Compound	Case	Method	Remark	Result
amorphous InGaZnO4 (a-InGaZnO4)	Ga atom (bonded to 4 O; 2.30 Å from the defect) at an O vacancy holding two H (charge +2; as one H on metal and a hydroxyl; the missing O was bonded to 3 In; nearest metals In at 2.0 Å, In at 2.1 Å, In at 2.3 Å, Zn at 3.1 Å and In at 3.2 Å)	HSE06 on r2SCAN geometries	such values missed their lab check; a learned potential made the glass	⁷¹Ga QCC (C_Q) 17.3 MHz
α-cristobalite SiO2(101) with 4.9 single silanols per nm²	reaction O-AlMe2* + NH3 → O-AlMe(NH2)* + CH4 (co-reactant's ligand exchange; following O-H* + AlMe3 → O-AlMe2* + CH4; the grafted Al is bonded to one O and one OH of the surface), 1.63 nm² cell	r2SCAN+rVV10	not checked against measurements	reactant adsorption energy (negative if bound) -0.99 eV; energy of the separated products relative to the separated reactants, at the best site found -1.23 eV; energy change from separated reactants to products still adsorbed on the surface -0.60 eV
clean (110) surface of molybdenum	reaction Hf(NEtMe)4 → Hf(NEtMe)3* + NEtMe* (Hf(NEtMe)4 = tetrakis(ethylmethylamido)hafnium), lateral cell area 1.12 nm², under 10 Pa of gas	transition-state theory on rev-vdW-DF2//r2SCAN+rVV10	this method missed its lab check on sticking probabilities; an unconfirmed saddle; crowded by its periodic images; with estimated vibrations	log10 of the first-order rate constant for reaction of the adsorbed species, in s⁻¹, at 250 °C 8.5
c-Si	Sb_Si–Cl_i pair, N↑ − N↓ equivalent to 1 μB at q = +1 and 0 μB at q = 0, higher-lying local minimum at q = +1	DD-r2SCAN	it has rearranged away from the named sites; one charge is never the lowest (negative U); the pair isn't bound at some charges; such values missed their lab check	reorganisation energy λ for q = +1, starting at the q = 0 equilibrium geometry 0.16 eV; Huang–Rhys factor S for relaxation in charge state +1 from the geometry of charge state 0 14; effective phonon frequency ħΩ for charge state +1 in the +1/0 configuration coordinate diagram 11 meV; reorganisation energy λ for q = 0, starting at the q = +1 equilibrium geometry 0.16 eV; Huang–Rhys factor S for relaxation in charge state 0 from the geometry of charge state +1 14; effective phonon frequency ħΩ for charge state 0 in the +1/0 configuration coordinate diagram 11 meV
(-111) facet of monoclinic HfO2 hydroxylated to 2.3 terminal and 2.3 bridging OH sites per nm²	band of the Mo-Cl stretch of Cl bonded to Mo (mixed with the skeletal bend at Hf bonded to seven O; 2 modes per cell) at the reacting site after the step O-H* + MoO2Cl2 → O-MoO2Cl* + HCl, slab model with a cell area of 1.3 nm²	r2SCAN+rVV10	such values missed their lab check in r2SCAN+rVV10; the product may have lower forms; less sure, as it couples to atoms that were held	harmonic band position averaged over modes with intensities as weights 418 cm^-1; harmonic wavenumber with deuterium substituted for hydrogen 415 cm^-1
bare Ru(0001)	band of the antisymmetric N-C stretch of CH3 bonded to N (mixed with the rock of CH3 bonded to N; skeletal bend at Ru bonded to N and 9 Ru; one mode per cell) at the reacting site before the step NMe2* + H* → HNMe2 (earlier: HNMe2 dissociates at a bond to H), 1.0 nm² cell	rev-vdW-DF2	not checked against measurements	infrared band strength per cell for out-of-plane polarisation 0.1 km/mol